First-principles data

When YSc₂InN₄(100) (space group #139) (9.3 Å film) is calculated with LDA, the ionization potential is 4.09 eV.
We ran PW91 on hexagonal lithium peroxide(112̄0) (7.9 Å film) (remark: doubtful: it includes the strain energy of another functional's geometry) and found that its surface energy is 1.01 J/m².
When Cd₃Se₂Te (space group #156) is calculated with PBE, the lattice constant a is 4.486 Å and the lattice constant c is 10.98 Å.
When a nanosheet of Ga₂TeSe (space group #164) (2 layers) is calculated with PBEsol+D3, the cleavage energy is 0.31 J/m².
We ran PBEsol on N on the O site (site 3 of 3) in SiO₂ (silica) (space group #15) (12.5% N) and found that its net spin moment of the cell is 1 μB and its largest spin moment on one atom is 0.530 μB.
We ran PBEsol on a (101) surface slab of PtS (platinum(II) sulfide) (about 9 Å thick, with O for the outermost S) and found that its mean distance to the nearest neighbour is 2.155 Å, its height between the outermost atoms is 6.330 Å and its distance from a replaced site to the nearest atom of the rest of the film is 2.004 Å.
When In₂AlGa₂As₄Sb (space group #8) is calculated with r2SCAN, the mean distance from Ga to its 4 nearest neighbours is 2.513 Å and the mean distance from Al to its 4 nearest neighbours is 2.527 Å.
When HfVSi₄(010) (space group #38) (3.6 Å film) is calculated with PBE, the density of states within about 0.2 eV of the Fermi level is 1.253 states/eV per atom.
When TiAl₂(100) (space group #65) (7.9 Å film) is calculated with RPBE, the work function is 4.12 eV.
We ran HSE06@PBE on Y₂PF₃ (space group #65) and found that its calculated widest gap near the Fermi level is 1.872 eV and its calculated gap between filled and empty levels is 1.872 eV.
We ran rev-vdW-DF2 on the (100) surface plane of SrSi (strontium monosilicide) (space group #63) (9.4 Å film) and found that its work function is 3.34 eV.
When cubic mercury telluride (space group #216) is calculated with PBE (remark: doubtful: it includes the strain energy of another functional's geometry), the formation energy is -0.15 eV per atom. When it is measured, the formation enthalpy is -7.6 kcal/mol, or -0.165 eV/atom (298 K).
We ran MS2 on a neutral missing F atom in rutile manganese(II) fluoride (space group #136) (24-atom cell, Mn-rich) (remark: doubtful: it includes the strain energy of another functional's geometry) and found that its formation energy is 1.78 eV.
We ran PET-MAD-S 1.6+D3(BJ) (machine-learned potential) on Al₅P₂As₃ (space group #119) and found that its bulk modulus is 74 GPa.
When BeFeCoSi(110) (space group #216) (7.5 Å film) is calculated with PBEsol (remark: doubtful), the density of states within about 0.2 eV of the Fermi level is 0.849 states/eV per atom.
When LaY₃Se₄ (space group #221) is calculated with LDA (VWN), the density of states within about 0.4 eV of the Fermi level is 0.500 states/eV per atom.
We ran MACE-MPA-0 (machine-learned potential) on S on the N site (next to 6 Ti) in Ti₂NbN₃ (space group #164) (1 in 12) and found that its substitution energy is 2.34 eV.
When N substituting for O in KTaO3 (space group Pm-3m) (4.17% N) is calculated with PBEsol, the net spin moment of the cell is 1 μB and the largest spin moment on one atom is 0.499 μB.
We ran PET-OMAD-S (machine-learned potential) on PdPb₂ (space group #140) and found that its formation energy is -0.21 eV per atom.
We ran MACE-MPA-0 (machine-learned potential) on Au substituting for Pt (site 2 of 4) in TiPtSi2 (space group Pm) (1 in 8) and found that its substitution energy is 1.43 eV.
When Fe₂Ni₂AsP (space group #166) is calculated with PET-OMat-S (machine-learned potential), the lowest optical phonon at the zone centre (negative if imaginary) is 140.1 cm⁻¹.
We ran r2SCAN on a neutral S-on-Bi antisite in TlBiS2 (space group R-3m) (28-atom cell, from the pure elements) (remark: doubtful: it includes the strain energy of another functional's geometry) and found that its formation energy is 3.36 eV.
When tetradymite-type Bi2Te2Se (space group R-3m) is calculated with vdW-DF2, the volume is 38.2 Å³ per atom.
When FeCoSi₄(112̄0) (space group #166) (7.6 Å film) is calculated with PET-OMat-S (machine-learned potential), the surface energy is 1.54 J/m².
We ran LDA on Cl on the O site (next to 3 Pt) in IrPtO₄ (space group #164) (under -1.6% of biaxial strain in the (0001) plane, 6.25% Cl) (remark: doubtful: it relaxed to a cell whose proportions differ from the given one's by over 8%) and found that its density of states within about 0.4 eV of the Fermi level is 0.427 states/eV per atom.
We ran HSE03 on a nanosheet of BiSbSTe₂ (space group #160) (1 layer) and found that its calculated smallest direct gap is 1.610 eV.
When Ag₃NbO₄ (space group #15) is calculated with PET-OMat-S (machine-learned potential) (remark: doubtful: it relaxed to a cell whose proportions differ from the given one's by over 8%), the volume is 16.4 Å³ per atom.
We ran r2SCAN on B substituting for P in pyrite-type SiP2 (space group Pa-3) (1 in 16) and found that its density of states within about 0.4 eV of the Fermi level is 0.193 states/eV per atom.
When vanadium on the Mn site in beta-manganese dioxide (1 in 8) is calculated with PBEsol, the density of states within about 0.4 eV of the Fermi level is 0.234 states/eV per atom, the spin polarisation near the Fermi level is 18.29 %, the net spin moment of the cell is 3.307 μB and the largest spin moment on one atom is 2.204 μB.
We ran PBE on Se on the Br site in a sheet of Hf₂N₂IBr (1 in 4) (remark: doubtful) and found that its work function is 6.20 eV.
When a nanosheet of NbWS₄ is calculated with PBE, the work function is 5.93 eV.
When the neutral O interstitial in BaCd₂CSe (space group #156) (under -1% of biaxial strain in the (0001) plane (on the ordered crystal's own axes), 30-atom cell, from the pure elements) is calculated with MACE-MPA-0 (machine-learned potential), the formation energy is -4.14 eV.